DFT results

| Crystal | Symmetry | Case | Functional | Result |
|---|---|---|---|---|
| Hg$_{4}$ZnSeTe$_{4}$ | I$\bar{4}$m2, #119 | +1% isotropic strain within the (001) plane | SOGGA | energy relative to the unstrained cell 0.823 meV/atom; mean in-plane stress, positive in tension 0.426 GPa |
| SrCu$_{2}$O$_{4}$ | I4$_{1}$/a, #88 | shear strain of +1.2% between the [110] and [001] directions | SevenNet-0 (machine-learned potential) | energy relative to the unstrained cell 0.213 meV/atom; shear stress 0.456 GPa |
| Pt2NiAgCo8 | P2/m | +2% uniaxial strain along [010], other dimensions held | PET-OMat-S (machine-learned potential) | energy relative to the unstrained cell 3.494 meV/atom; uniaxial stress, positive in tension 4.456 GPa |
| KNa2YCl6 | R3 | +3% biaxial strain in the (0001) plane | LDA | energy relative to the unstrained cell 4.410 meV/atom; mean in-plane stress, positive in tension 0.973 GPa |